compound & symmetry & method & result \\
\hline
InZr2N MAX phase & - & r2SCAN meta-GGA & bulk modulus 143 GPa \\
GaInZnO4 & R3m & r2SCAN meta-GGA & static dielectric constant 10.7 \\